According to harmonic transition-state theory on RPBE//rev-vdW-DF2, the reaction AlH3(N(CH3)3)* → AlH3* + N(CH3)3* on Mo(110) precovered with 2.3 (Cp) per nm² (1.75 nm² cell) (remark: it may split as it lands; may be too fast, as any rise to the separated fragments isn't counted) has a log10 of the forward rate constant in s⁻¹ at 200 °C of 6.8, a log10 of the forward rate constant in s⁻¹ at 300 °C of 8.1 and a log10 of the forward rate constant in s⁻¹ at 400 °C of 8.9.

According to harmonic transition-state theory on rev-vdW-DF2, the reaction Al(N(CH3)2)* → Al* + N(CH3)2* on Al/Cu-terminated η2-CuAl(001) (axes b < c < a) (remark: this method missed its lab check on barriers) has a log10 of the forward rate constant in s⁻¹ at 200 °C of 4.6, a log10 of the forward rate constant in s⁻¹ at 300 °C of 6.2, a log10 of the forward rate constant in s⁻¹ at 400 °C of 7.4 and a base-10 logarithm of the per-site reverse rate constant in s⁻¹ at 300 °C and unit coverages of 8.1.

According to harmonic transition-state theory on r2SCAN+rVV10//rev-vdW-DF2, the reaction H2* + Br* → HBr* + H* on Si/Ti-terminated C54-TiSi2(131) (axes a < b < c) (remark: the same calculation in rev-vdW-DF2 missed its lab check on barriers; DFT didn't follow the whole path) has a log10 of the site-normalized forward rate constant in s⁻¹ at unit coverages, 200 °C of -5.3, a log10 of the site-normalized forward rate constant in s⁻¹ at unit coverages, 300 °C of -2.2, a log10 of the site-normalized forward rate constant in s⁻¹ at unit coverages, 400 °C of 0.0 and a base-10 logarithm of the per-site reverse rate constant in s⁻¹ at 300 °C and unit coverages of 12.1.

According to harmonic transition-state theory on rev-vdW-DF2, the reaction SiClF2* → SiClF* + F* on Si-terminated ZrSi2(021) (axes c < a < b) (remark: this method missed its lab check on barriers) has a log10 of the forward rate constant in s⁻¹ at 200 °C of 2.6, a log10 of the forward rate constant in s⁻¹ at 300 °C of 4.3, a log10 of the forward rate constant in s⁻¹ at 400 °C of 5.5 and a base-10 logarithm of the per-site reverse rate constant in s⁻¹ at 300 °C and unit coverages of 3.7.